According to vdW-DF3-opt1, TeAsI (P3m1) has a calculated smallest direct gap of 1.046 eV. According to rev-vdW-DF2, Ag$_{2}$HgSnSe$_{4}$ (I$\bar{4}$2m) has an energy of formation of -0.2 eV/atom. At the r2SCAN level, RbNaOsO$_{4}$ (I$\bar{4}$) shows a volume of 21 Å³/atom. At the PBEsol level, KRb₂Sc₃Te₆ (Cm) shows a volume of 32 Å³/atom. At the r2SCAN level, ordered Cs$_{0.5}$Rb$_{1.5}$Se (P$\bar{4}$m2) shows an energy of formation of -1.3 eV/atom. According to r2SCAN, A15 Cr3Pt (Pm-3n) (at 3 GPa) has a density of states within about 0.2 eV of the Fermi level of 1.422 states/eV per atom. According to HSE06, Sc3Pb2 (R-3m) has a lowest optical phonon at the zone centre (negative if imaginary) of 12.54 cm⁻¹. At the SG4 level, ZrPdGa (P$\bar{6}$m2) (remark: doubtful) shows a density of states within about 0.2 eV of the Fermi level of 0.588 states/eV per atom. According to PBEsol, Ga2Al4P5As (P3m1) has a volume of 21 Å³/atom. At the TPSS level, Ga$_{2}$Se$_{2}$Te (I4$_{1}$md) (-3% (110) biaxial strain) shows a calculated smallest direct gap of 1.741 eV. At the r2SCAN level, Cd$_{2}$YSnN (P4/mmm) shows a bulk modulus of 86 GPa. At the HSE03 level, LaMn$_{2}$Ge$_{2}$N (Cmmm) (+2% (001) biaxial strain) shows a volume of 17 Å³/atom. At the LDA level, ZrPdNiSn (F-43m) shows a calculated band gap of 0.0 eV. According to PBEsol, RhNiAl$_{2}$ (P4/mmm) has a lowest optical phonon at the zone centre (negative if imaginary) of 154.2 cm⁻¹, a resistivity from phonons at 300 K (in the basal plane) of 9.350 μΩ cm, a resistivity from phonons at 300 K (along c) of 10.38 μΩ cm, an electron-phonon coupling constant λ of 0.253 and an electrons' mean free path at 300 K of 16.74 nm. According to PBEsol, Au$_{2}$Sb (Fm$\bar{3}$m) has a lowest optical phonon at the zone centre (negative if imaginary) of 70.10 cm⁻¹. At the HSE06 level, CsNaLi2Sn2S4 (Cm) shows a calculated smallest direct gap of 2.373 eV. According to PBEsol, RbKO2 (C2/c) (+2.25% uniaxial strain along [001]) (remark: without LO-TO splitting) has a top optical phonon of 843 cm-1. At the r2SCAN level, TiNbTa$_{4}$ (F$\bar{4}$3m) shows a lowest optical phonon at the zone centre (negative if imaginary) of 46.97 cm⁻¹. According to r2SCAN, CsNaPdO$_{2}$ (C2/m) has a volume of 19 Å³/atom. According to r2SCAN, Na$_{2}$InAsIBr$_{5}$ (P1) (remark: doubtful) has a mean electron mass of 0.77 m_e. According to LC-ωPBE, YBiO$_{2}$S (P3m1) (using the LaBiO$_{2}$S cell parameters) has a calculated smallest direct gap of 8.238 eV. According to mBJ, CsNaS (P42/mmc) has a calculated smallest direct gap of 3.957 eV. According to SevenNet-0 (machine-learned potential), CaAl2SnO6 (R3) has a volume of 11 Å³/atom. According to HSE06, Ga$_{6}$P$_{3}$SbAs$_{2}$ (Cm) has an energy of mixing from Ga2PAs and Ga2PSb in the Cm structure of 13.32 meV/atom. At the SevenNet-0 (machine-learned potential) level, Rb$_{3}$LaF$_{6}$ (C2/m) shows a bulk modulus of 25 GPa. According to rev-vdW-DF2, BiSb$_{3}$STe$_{5}$ (Pm) has a volume of 33 Å³/atom. At the RS-DDH level, CsKPtH$_{2}$ (R3m) (using the CsRbPtH$_{2}$ cell parameters) shows a calculated smallest direct gap of 4.378 eV. At the optB88-vdW level, ordered Rb$_{0.5}$Na$_{0.5}$CaP (P4mm) shows a volume of 30 Å³/atom. According to SevenNet-l3i5 (machine-learned potential), In$_{4}$N$_{2}$PSb (Cm) has a lowest optical phonon at the zone centre (negative if imaginary) of 36.62 cm⁻¹. At the PBEsol level, Hf$_{2}$GeAs$_{3}$ (P$\bar{4}$m2) shows a volume of 18 Å³/atom. According to r2SCAN, CdIn$_{2}$SiO$_{6}$ (R3) has a static permittivity of 14. At the PET-OMat-S (machine-learned potential) level, TaCdAg (P4/nmm) shows a volume of 19 Å³/atom.